BiSbTe3 (P2/m), Pb on Sb's site, an ordered alloy | HSE06 | nearest-neighbor Pb-Te distance (charge state -1) 3.15 angstrom | off-center distance of the Pb dopant, charge state -1 0.07 angstrom